DFT-PBEsol gives a kink in a ledge lying along [1-11] on the (110) surface plane of cubic ruthenium monoaluminide (RuAl) (Pm-3m) (non-reconstructed vicinal (10 7 -2), kinks 12.0 Å apart, terraces 8.9 Å wide, Al-poor kink (ΔN_Al = −0.5 vs. crystal plus terraces), Ru site with CN = 11 (cutoff 3.09 Å)) a displacement Δz from the ideal bulk site along the outward normal of the vicinal surface of 0.09 Å, an average bond length change relative to bulk of 0.1 % and an εd − EF (occupied states only) of -2.05 eV.

r2SCAN+rVV10 predicts that a (11-20) slab of hexagonal carbon (C) (P6_3/mmc) (graphitic structure, 16.0 Å slab, relaxed in the 1×1 cell, cut between atomic planes 1.23 Å apart, for the C atom 0.90 Å below the outermost atom) (remark: may depend on the slab's thickness; the clean faces are a reconstruction, which may need heat to form) has an outward relaxation relative to the bulk-terminated position of -0.03 Å, an in-plane shift Δr∥ from the bulk lattice site of 0.29 Å, a q_Bader of -0.05 e and a shortest C-C interatomic distance of 1.404 Å.

DFT-PBEsol predicts that a kink in a ledge lying along [011] on the (100) surface plane of cubic elemental rhodium (Rh) (Fm-3m) (unreconstructed kinked (11 -2 1) surface with 9.8 Å terraces and a kink every 8.0 Å, mean over Rh sites with CN = 7 (r_cut = 3.20 Å)) has a displacement Δz from the ideal bulk site along the outward normal of the vicinal surface of -0.14 Å, an average bond length change relative to bulk of -2.1 % and an εd − EF (occupied states only) of -2.33 eV.

DFT-r2SCAN gives the (101) surface of Ga2O3 (C2/m) (β-gallia-type structure, axes b < c < a, β = 104°, 16.4 Å slab, relaxed in the 1×1 cell, a corrugated cut whose sides interlock by 1.27 Å, with Ga outermost on both sides, for the O atom 0.36 Å below the outermost atom) (remark: may depend on the slab's thickness; the clean faces are a reconstruction, which may need heat to form) an outward relaxation relative to the bulk-terminated position of 0.01 Å, an in-plane shift Δr∥ from the bulk lattice site of 2.07 Å, a q_Bader of -1.20 e and a closest O-Ga contact of 1.773 Å.

DFT-r2SCAN predicts that a (1 0 0) slab of cubic barium zirconium oxide (BaZrO3) (Pm-3m) (cubic perovskite structure, 16.8 Å slab, relaxed in the 1×1 cell, cut between atomic planes 2.10 Å apart, with Zr and O outermost on one side and Ba and O on the other, on the side cut with Ba and O outermost, for the O atom 2.07 Å below the outermost atom) (remark: may depend on the slab's thickness) has an outward relaxation relative to the bulk-terminated position of 0.02 Å, an in-plane shift Δr∥ from the bulk lattice site of 0.00 Å, a q_Bader of -1.41 e and a closest O-Zr contact of 2.103 Å.

DFT-r2SCAN predicts that a (11-20) slab of hexagonal tantalum(III) nitride (TaN) (P-62m) (ε-phase structure, 15.6 Å slab, relaxed in the 1×1 cell, cut between atomic planes 1.58 Å apart, with N outermost on one side and Ta on the other, on the side cut with N outermost, for the Ta atom 0.65 Å below the outermost atom) (remark: may depend on the slab's thickness; r2SCAN probably overstates the clean faces' magnetism; the clean faces are a reconstruction, which may need heat to form) has an outward relaxation relative to the bulk-terminated position of -0.02 Å, an in-plane shift Δr∥ from the bulk lattice site of 0.04 Å, a q_Bader of 2.19 e and a closest Ta-N contact of 2.173 Å.

DFT-r2SCAN gives a (01-12) slab of hexagonal titanium disilicide (TiSi2) (P6_222) (C40 structure, 15.3 Å slab, relaxed in the 1×1 cell, cut between atomic planes 0.44 Å apart, with 1 Si per cell outermost on one side and 2 Si per cell on the other, on the side cut with 2 Si per cell outermost, for the outermost Si atom) (remark: r2SCAN probably overstates the clean faces' magnetism) an outward relaxation relative to the bulk-terminated position of -0.09 Å, an in-plane shift Δr∥ from the bulk lattice site of 0.25 Å, a q_Bader of -0.57 e and a shortest Si-Si interatomic distance of 2.44 Å.

DFT-r2SCAN predicts that the (100) surface of Cu3Pt (Pm-3m) (L12 structure, 18.4 Å slab, relaxed in the 1×1 cell, cut between atomic planes 1.84 Å apart, with Cu and Pt outermost on one side and Cu on the other, on the side cut with Cu outermost, for the Pt atom 1.77 Å below the outermost atom) has an outward relaxation relative to the bulk-terminated position of 0.02 Å, an in-plane shift Δr∥ from the bulk lattice site of 0.00 Å, a q_Bader of -0.66 e and a closest Pt-Cu contact of 2.554 Å.

DFT-PBEsol predicts that the [011] step on the (100) surface of cubic cobalt metal (Co) (Fm-3m) (average over 8-fold coordinated Co atoms (neighbors within 2.94 Å) on the stepped (11 -1 1) surface with 13.5 Å wide terraces and unreconstructed single-layer steps) has a displacement Δz from the ideal bulk site along the outward normal of the vicinal surface of -0.05 Å, an average bond length change relative to bulk of -1.0 %, an εd − EF (occupied states only) of -2.08 eV and a site-resolved magnetic moment of 1.81 μ_B.

DFT-r2SCAN gives the (111) surface of Nb (Im-3m) (16.2 Å slab, relaxed in the 1×1 cell, cut between atomic planes 0.95 Å apart, for the Nb atom 1.49 Å below the outermost atom) (remark: r2SCAN probably overstates the clean faces' magnetism) an outward relaxation relative to the bulk-terminated position of 0.04 Å, an in-plane shift Δr∥ from the bulk lattice site of 0.00 Å, a q_Bader of 0.21 e, a shortest Nb-Nb interatomic distance of 2.819 Å and a site-resolved magnetic moment of 0.13 μ_B.

DFT-PBEsol predicts that the [1-10] step on the (110) surface of moly disilicide (MoSi2) (C11b-type, (3 3 -2) vicinal surface, terrace width 11.7 Å, unreconstructed one-layer-high step, edge termination most stable in PBEsol at mid-range μ, lowest-coordinated Si with CN = 5, non-stoichiometric with +1 Si per period beyond bulk and terrace content, Si site with CN = 9 (cutoff 3.13 Å)) has a displacement Δz from the ideal bulk site along the outward normal of the vicinal surface of 0.18 Å and an average bond length change relative to bulk of 1.2 %.